First-principles data

When aqueous [Hg(SO4)(H2O)5] (octahedral, singlet, ligand bound by 1 sulfuryl O; ligand, in any protonation state: sulfate) is calculated with ωB97M-V/SMD//B3LYP-D4 with no outer waters, the intrinsic atomic orbital (IAO) charge of the Hg atom is 1.51 e, the IAO charge on the SO4 ligand is -1.69 e, the mean IAO partial charge on the H₂O ligands is 0.04 e and the most positive H atomic charge (IAO) is 0.435 e.
We ran ωB97M-V/SMD//B3LYP-D4 with no outer waters on aqueous [Hg(NH3)(OH)(H2O)2]⁺ (distorted seesaw, singlet) and found that its intrinsic atomic orbital (IAO) charge of the Hg atom is 1.35 e, its intrinsic atomic orbital charge on the ammonia ligand is 0.28 e, its mean IAO partial charge on the H₂O ligands is 0.01 e, its IAO partial charge of the OH ligand is -0.65 e and its most positive H atomic charge (IAO) is 0.420 e.
When [Hg(OH)(H2O)2]⁺(aq) (distorted T-shaped, singlet) is calculated with ωB97M-V/SMD//B3LYP-D4 with no outer waters, the intrinsic atomic orbital (IAO) charge of the Hg atom is 1.40 e, the IAO partial charge of the OH ligand is -0.61 e, the mean IAO partial charge on the H₂O ligands is 0.11 e and the most positive H atomic charge (IAO) is 0.462 e.